First-principles data

CsLiZnS2 [I-4m2] by PET-MAD-S 1.6 (machine-learned potential) -> G_VRH 22.39 GPa, VRH Young's modulus 54.29 GPa, elastic stiffness constant C11 77.03 GPa, elastic stiffness constant C12 6.41 GPa, elastic stiffness constant C13 16.78 GPa, elastic stiffness constant C33 51.34 GPa
Co3Pt8 [#12] by r2SCAN -> density of electronic states g(E) within roughly 0.4 eV on either side of the Fermi level 0.834 states/eV per atom, spin polarisation near the Fermi level -33.10 %, largest on-site spin moment 2.215 μ_B
BaMgAu [#189], -1.5% uniaxial deformation along [11-20] by r2SCAN -> avg. transverse strain εT 1.222 %
CaV2O6 [C2/m], +1.2% biaxial strain in the (001) plane by HSE06 -> theoretical band-gap energy 4.5 eV